When an O atom (bonded to 3 In at 2.03 to 2.07 Å) in amorphous In-Ga-Zn oxide (In:Ga:Zn = 3:2:1) (defect-free, quenched sample 4) is calculated with r2SCAN (remark: such values missed their lab check; a learned potential made the glass), the C_Q(¹⁷O) is 5.51 MHz and the quadrupolar asymmetry is 0.22.
When an O atom (bonded to 3 Ga; 2.98 Å from the defect) at interstitial H (charge -1; as H on metal; nearest metals Ga at 1.7 Å, Ga at 1.8 Å, Ga at 2.6 Å, Ga at 2.9 Å and Ga at 3.2 Å) in amorphous Ga₂O₃ (a-Ga₂O₃) is calculated with r2SCAN (remark: such values missed their lab check; a learned potential made the glass; usually not the lowest form at this charge), the C_Q(¹⁷O) is 6.93 MHz and the quadrupolar asymmetry is 0.71.
We ran r2SCAN on an O atom (neighbours Zn at 1.90 Å (which has 3 O), Zn at 1.92 Å (3 O), Zn at 1.98 Å (4 O), Zn at 2.01 Å (4 O); 3.5 Å from the defect) at an O vacancy holding one H (charge +1; as H on metal; the missing O was bonded to 1 In and 3 Zn; nearest metals In at 2.0 Å, Zn at 2.1 Å, Zn at 2.3 Å, Zn at 3.1 Å and Zn at 3.2 Å) in amorphous In-Zn oxide (In:Zn = 1:5) (remark: such values missed their lab check; a learned potential made the glass) and found that its C_Q(¹⁷O) is -2.07 MHz and its quadrupolar asymmetry is 0.38.
We ran LAK on r²SCAN geometries on an O atom (bonded to 1 Ga and 2 Zn; 3.78 Å from the defect) at interstitial H (charge +1; as a hydroxyl; nearest metals Zn at 2.4 Å, Ga at 2.5 Å, Ga at 2.8 Å, Ga at 2.8 Å and Ga at 2.9 Å) in a-Ga-Zn-O (cation ratio Ga:Zn = 2:1) (remark: such values missed their lab check; a learned potential made the glass; includes a lasting rearrangement of the glass; the sign means little, as η is near 1) and found that its C_Q(¹⁷O) is 3.51 MHz.
When an O atom (bonded to 4 In; 2.83 Å from the defect) at an O vacancy (charge 0; the missing O was bonded to 2 In and 2 Ga; nearest metals Ga at 1.6 Å, Ga at 1.7 Å, In at 2.6 Å, In at 2.8 Å and Ga at 3.4 Å) in a-In-Ga-O (cation ratio In:Ga = 2:1) is calculated with LAK on r²SCAN geometries (remark: such values missed their lab check; a learned potential made the glass; includes a lasting rearrangement of the glass), the C_Q(¹⁷O) is 3.21 MHz.
We ran r2SCAN on an O atom (bonded to 2 Ga and 1 Zn; 1.99 Å from the defect) at interstitial H (charge -1; as a hydroxyl; nearest metals Zn at 2.3 Å, Zn at 2.4 Å, Ga at 2.5 Å, Ga at 2.6 Å and Zn at 2.7 Å) in a-InGaZnO (In:Ga:Zn = 2:3:1) (remark: such values missed their lab check; a learned potential made the glass; metals trap two of the electrons, and in HSE06 such forms are almost never as stable as charge +1) and found that its C_Q(¹⁷O) is 5.66 MHz and its quadrupolar asymmetry is 0.28.
When an O atom (of a hydroxyl; neighbours Ga at 1.93 Å (which has 4 O), In at 2.21 Å (5 O); H at 0.974 Å; 0.97 Å from the defect) at interstitial H (charge +1; as a hydroxyl; nearest metals Ga at 2.4 Å, Ga at 2.6 Å, In at 2.6 Å, Zn at 2.8 Å and In at 3.3 Å) in amorphous In-Ga-Zn oxide (In:Ga:Zn = 1:4:1) is calculated with r2SCAN (remark: such values missed their lab check; a learned potential made the glass; includes a lasting rearrangement of the glass), the C_Q(¹⁷O) is 7.40 MHz and the quadrupolar asymmetry is 0.63.
We ran HSE06 on r²SCAN geometries on an O atom (bonded to 3 In and 1 Zn; 3.20 Å from the defect) at an O vacancy with one H 3.0 Å away (charge -1; as H on metal; the missing O was bonded to 1 In, 1 Ga and 1 Zn; the metals nearest to the vacant site are Zn at 1.6 Å, In at 2.0 Å, Ga at 2.5 Å, Zn at 3.1 Å and Zn at 3.5 Å) in amorphous InGaZnO₄ quenched at 270 K/ps (remark: such values missed their lab check; a learned potential made the glass; it may ionize in a larger cell; metals trap two of the electrons, and in HSE06 such forms are almost never as stable as charge +1; includes a lasting rearrangement of the glass) and found that its C_Q(¹⁷O) is -1.56 MHz.
We ran LAK on r²SCAN geometries on an O atom (bonded to 4 In; 3.98 Å from the defect) at interstitial H (charge +1; as a hydroxyl; nearest metals Zn at 2.4 Å, In at 2.6 Å, Zn at 2.8 Å, In at 2.9 Å and In at 2.9 Å) in a-In-Zn-O (cation ratio In:Zn = 2:1) (remark: such values missed their lab check; a learned potential made the glass) and found that its C_Q(¹⁷O) is -2.37 MHz.
We ran r2SCAN on an O atom (bonded to 3 Ga at 1.89 to 2.03 Å) in a-In-Ga-O (cation ratio In:Ga = 1:5) (defect-free, melt-quenched sample 4) (remark: such values missed their lab check; a learned potential made the glass) and found that its C_Q(¹⁷O) is 5.74 MHz and its quadrupolar asymmetry is 0.10.
We ran HSE06 on r²SCAN geometries on an O atom (bonded to 4 Zn at 1.94 to 2.02 Å) in a-Ga-Zn-O (cation ratio Ga:Zn = 1:5) (defect-free, melt-quenched sample 3) (remark: such values missed their lab check; a learned potential made the glass) and found that its C_Q(¹⁷O) is -1.34 MHz.
When an O atom (bonded to 1 Ga and 3 Zn; 2.81 Å from the defect) at an O vacancy holding one H (charge +1; as H on metal; the missing O was bonded to 1 In, 1 Ga and 1 Zn; nearest metals Ga at 1.9 Å, Zn at 2.2 Å, Zn at 2.7 Å, In at 3.0 Å and Ga at 3.7 Å) in a-InGaZnO (In:Ga:Zn = 2:1:2) is calculated with r2SCAN (remark: such values missed their lab check; a learned potential made the glass), the C_Q(¹⁷O) is 4.16 MHz and the quadrupolar asymmetry is 0.54.
We ran HSE06 on r²SCAN geometries on an O atom (bonded to 2 In and 2 Zn; 3.95 Å from the defect) at an O vacancy (charge +2; the missing O was bonded to 3 In; nearest metals In at 2.1 Å, In at 2.3 Å, In at 2.4 Å, In at 3.0 Å and In at 3.2 Å) in a-InGaZnO (In:Ga:Zn = 5:1:6) (remark: such values missed their lab check; a learned potential made the glass) and found that its C_Q(¹⁷O) is 6.30 MHz.
We ran LAK on r²SCAN geometries on an O atom (bonded to 2 In and 2 Zn; 3.76 Å from the defect) at an O vacancy holding two H (charge +2; as one H on metal and a hydroxyl; the missing O was bonded to 3 In; nearest metals In at 2.0 Å, In at 2.1 Å, In at 2.3 Å, Zn at 3.4 Å and In at 3.6 Å) in a-In-Zn-O (cation ratio In:Zn = 5:1) (remark: such values missed their lab check; a learned potential made the glass) and found that its C_Q(¹⁷O) is 1.26 MHz.
When an O atom (bonded to 2 In and 1 Ga at 1.80 to 2.22 Å) in a-In-Ga-O (cation ratio In:Ga = 1:2) (defect-free, melt-quenched sample 7) is calculated with HSE06 on r²SCAN geometries (remark: such values missed their lab check; a learned potential made the glass), the C_Q(¹⁷O) is 4.60 MHz.
We ran HSE06 on r²SCAN geometries on an O atom (bonded to 2 Ga and 1 Zn; 2.38 Å from the defect) at interstitial H (charge -1; as H on metal; nearest metals Ga at 1.6 Å, Ga at 1.6 Å, Ga at 2.9 Å, Ga at 3.0 Å and Ga at 3.3 Å) in a-Ga-Zn-O (cation ratio Ga:Zn = 5:1) (remark: such values missed their lab check; a learned potential made the glass; usually not the lowest form at this charge) and found that its C_Q(¹⁷O) is 6.71 MHz.
When an O atom (bonded to 2 In and 1 Ga at 1.89 to 2.13 Å) in a-InGaZnO (In:Ga:Zn = 2:1:3) (defect-free, melt-quenched sample 4) is calculated with HSE06 on r²SCAN geometries (remark: such values missed their lab check; a learned potential made the glass), the C_Q(¹⁷O) is 1.21 MHz.
We ran LAK on r²SCAN geometries on an O atom (bonded to 4 In; 3.25 Å from the defect) at two interstitial H from a split H2 (charge 0; as one H on metal and a hydroxyl; the metals nearest to either H are In at 1.9 Å, In at 2.4 Å, Ga at 2.4 Å, In at 2.5 Å and In at 2.9 Å) in a-In-Ga-O (cation ratio In:Ga = 3:1) (remark: such values missed their lab check; a learned potential made the glass) and found that its C_Q(¹⁷O) is 2.27 MHz.
We ran HSE06 on r²SCAN geometries on an O atom (bonded to 2 In and 1 Zn; 2.89 Å from the defect) at an O vacancy holding two H (charge +2; as one H on metal and a hydroxyl; the missing O was bonded to 3 In; nearest metals In at 1.9 Å, In at 2.3 Å, In at 2.7 Å, Zn at 3.3 Å and Zn at 3.4 Å) in amorphous In-Zn oxide (In:Zn = 1:1) (remark: such values missed their lab check; a learned potential made the glass; includes a lasting rearrangement of the glass) and found that its C_Q(¹⁷O) is 5.19 MHz.
We ran HSE06 on r²SCAN geometries on an O atom (bonded to 2 In and 1 Zn; 3.90 Å from the defect) at an O vacancy (charge 0; the missing O was bonded to 1 In, 1 Ga and 1 Zn; nearest metals Ga at 1.4 Å, Zn at 1.6 Å, In at 2.1 Å, Zn at 3.3 Å and Zn at 3.4 Å) in a-InGaZnO (In:Ga:Zn = 5:1:3) (remark: such values missed their lab check; a learned potential made the glass) and found that its C_Q(¹⁷O) is 4.33 MHz.
When an O atom (neighbours In at 2.07 Å (which has 4 O), In at 2.16 Å (5 O), In at 2.20 Å (5 O), In at 2.30 Å (4 O); 2.46 Å from the defect) at an O vacancy holding two H (charge 0; as two H on metals; the missing O was bonded to 3 In; nearest metals In at 1.9 Å, In at 2.1 Å, In at 2.3 Å, In at 3.1 Å and Ga at 3.4 Å) in amorphous In-Ga-Zn oxide (In:Ga:Zn = 2:1:1) is calculated with HSE06 on r²SCAN geometries (remark: such values missed their lab check; a learned potential made the glass), the C_Q(¹⁷O) is -1.89 MHz and the quadrupolar asymmetry is 0.78.
We ran LAK on r²SCAN geometries on an O atom (bonded to 3 Ga; 3.35 Å from the defect) at interstitial H (charge -1; as a hydroxyl; nearest metals Zn at 2.3 Å, Zn at 2.4 Å, Ga at 2.6 Å, Zn at 2.8 Å and Ga at 3.1 Å) in a-InGaZnO (In:Ga:Zn = 1:2:1) (remark: such values missed their lab check; a learned potential made the glass; metals trap two of the electrons, and in HSE06 such forms are almost never as stable as charge +1) and found that its C_Q(¹⁷O) is 5.38 MHz.
We ran HSE06 on r²SCAN geometries on an O atom (bonded to 1 Ga and 2 Zn; 2.64 Å from the defect) at an O vacancy (charge 0; the missing O was bonded to 2 Ga and 1 Zn; nearest metals Zn at 1.4 Å, Ga at 1.7 Å, Ga at 3.0 Å, Ga at 3.1 Å and Ga at 3.4 Å) in amorphous Ga-Zn oxide (Ga:Zn = 1:1) (remark: such values missed their lab check; a learned potential made the glass) and found that its C_Q(¹⁷O) is 4.69 MHz.
When an O atom (bonded to 1 In and 2 Zn; 3.64 Å from the defect) at an O vacancy with one H 3.6 Å away (charge -1; as H on metal; the missing O was bonded to 2 In and 2 Zn; the metals nearest to the vacant site are In at 1.8 Å, In at 2.1 Å, Zn at 2.3 Å, Zn at 2.4 Å and In at 3.5 Å) in a-InGaZnO (In:Ga:Zn = 1:1:4) is calculated with r2SCAN (remark: such values missed their lab check; a learned potential made the glass; it may ionize in a larger cell; metals trap two of the electrons, and in HSE06 such forms are almost never as stable as charge +1), the C_Q(¹⁷O) is 4.35 MHz and the quadrupolar asymmetry is 0.53.